DFT results

HSE06 + SOC run on a-Ti0.50Si0.50/Si (contact sample 23, dopant: B_Si, plane 3, site 1, NN: 4 Si) finished: segregation energy relative to the bulk = -0.786 eV, electron SBH shift = 0.500 eV
PET-MAD (a learned potential, unrelaxed) run on S for Si in plane 1 (site 3, with 2 Ti, 1 Ge and 2 Si as neighbours) at a contact of amorphous Ti0.50(Si,Ge)0.50 on Si0.5Ge0.5, sample 16 finished: segregation energy relative to the bulk = -1.85 eV
PET-MAD (a learned potential, unrelaxed) run on indium replacing silicon at site 3 (surrounded by 2 Ti and 3 Si) in atomic plane 1 of sample 10 of an amorphous Ti0.50Si0.50 contact on silicon finished: segregation energy relative to the bulk = -0.666 eV